{"compound": "hcp cadmium", "method": "PBEsol", "remark": "doubtful: it relaxed to a cell whose proportions differ from the given one's by over 8%", "lowest ω_opt(Γ) (< 0 if imaginary) [1/cm]": 41.55}